Formula & System & Method & Remark & O 1s binding energy shift in the initial-state approximation, relative to the O mean in the pristine film [eV] & ΔE$_{B}$(O 1s, initial state) with respect to the same site in the defect-free cell [eV] \\
\hline
amorphous In-Ga-Zn-O (In:Ga:Zn = 2:1:1) & O atom (bonded to 1 In, 2 Ga and 1 Zn; to 1 In, 1 Ga and 1 Zn without the defect; 1.74 Å from the defect) at an O vacancy holding one H (charge +1; as H on metal; the missing O was bonded to 1 In, 1 Ga and 2 Zn; nearest metals In at 1.9 Å, Zn at 2.0 Å, Zn at 2.1 Å, Ga at 2.2 Å and Ga at 3.6 Å) & r2SCAN & not checked against measurements; a learned potential made the glass; without the cell's charged background, about 0.2 eV higher per unit of positive charge; with the core hole its sign may differ & 0.18 & 0.30 \\